First-principles data

Ca3N2 [Pbcn] by r²SCAN → density of states effective mass for electrons 0.30 mₑ, N_C (300 K) 4.2e+18 cm^-3, energy separation between the two lowest conduction bands 1.11 eV, hole mass 4.8 mₑ, m_dh* 8.8 mₑ, effective valence band density of states (300 K) 6.6e+20 cm^-3